Computed values

Formula & Functional & Remark & Result \\
\hline
Cr(100) [Im$\bar{3}$m]/CuS$_{2}$(100) [Pa$\bar{3}$] stack & r²SCAN+rVV10 & - & work of separation (WoS) 3.10 J/m2; minimum distance across the interface d$_{min}$ 2.29 Å; ΔΦ (Cr relative to CuS$_{2}$) -1.50 eV \\
Nb$_{3}$Te(100) [Pm$\bar{3}$n]/Ba$_{3}$TiS$_{5}$(001) [I4/mcm] stack & r²SCAN+rVV10 & this method failed a lab check: work of separation & work of separation (WoS) 1.14 J/m2 \\
MoMnTeO$_{6}$ homobilayer & r²SCAN+rVV10 & - & reversible work of separation per unit interface area 0.537 J/m2; interfacial shear stiffness 44.0 GPa/nm; interlayer gap between outermost atomic planes 1.25 Å \\
LaYO$_{3}$(110) [Pnma]/MoSe$_{2}$(0001) [P6$_{3}$/mmc] stack & r²SCAN+rVV10 & - & work of separation (WoS) 0.363 J/m2; minimum distance across the interface d$_{min}$ 3.15 Å; potential step due to the interface dipole -0.795 eV \\
GaP(110) [F$\bar{4}$3m]/BaSiN$_{2}$(010) [Cmce] stack & r²SCAN+rVV10 & - & work of separation (WoS) 0.440 J/m2; minimum distance across the interface d$_{min}$ 3.56 Å; potential step due to the interface dipole 2.39 eV \\
Au(100) [Fm$\bar{3}$m]/AlGa$_{3}$N$_{4}$(010) [Cm] [wurtzite (11-20)] stack & r²SCAN+rVV10 & this method failed a lab check: work of separation & work of separation (WoS) 1.49 J/m2 \\
Pm-3m TmTl(100) on Fm-3m Ni(100) & r²SCAN+rVV10 & - & work of separation (WoS) 4.07 J/m2; minimum distance across the interface d$_{min}$ 2.35 Å; ΔΦ (TmTl relative to Ni) -1.59 eV \\
Fd-3m Si(100) on P63/mmc MoS2(0001) & r²SCAN+rVV10 & - & work of separation (WoS) 0.633 J/m2; minimum distance across the interface d$_{min}$ 2.34 Å; potential step due to the interface dipole -0.205 eV \\
Al(110) [Fm$\bar{3}$m]/Ca$_{2}$Sn(001) [Pnma] stack, lattice match 3 & r²SCAN+rVV10 & this method failed a lab check: work of separation & work of separation (WoS) 1.24 J/m2 \\
InS(100) [Pnnm]/Cu$_{3}$VSe$_{4}$(110) [P$\bar{4}$3m] stack & r²SCAN+rVV10 & - & work of separation (WoS) 0.632 J/m2; minimum distance across the interface d$_{min}$ 2.28 Å; potential step due to the interface dipole 1.13 eV \\
Li(110) [Im$\bar{3}$m]/ThIr$_{5}$(10$\bar{1}$0) [P6/mmm] stack, lattice match 4 & r²SCAN+rVV10 & - & work of separation (WoS) 2.83 J/m2; minimum distance across the interface d$_{min}$ 2.49 Å; ΔΦ (Li relative to ThIr$_{5}$) -2.35 eV \\
P63/mmc Ta2AlC(0001) on Fm-3m TiN(100) & r²SCAN+rVV10 & - & work of separation (WoS) 2.90 J/m2; minimum distance across the interface d$_{min}$ 2.19 Å; ΔΦ (Ta$_{2}$AlC relative to TiN) 2.37 eV \\